compound & space group & method & remark & result \\
\hline
NiSeO$_{3}$ & Pnma & HSE06 hybrid DFT & not the ground state & theoretical band gap 4.17 eV \\
MoW6Al & R-3m & DFT (PBEsol) & - & lowest optical phonon at the zone centre (negative if imaginary) 109.2 cm⁻¹ \\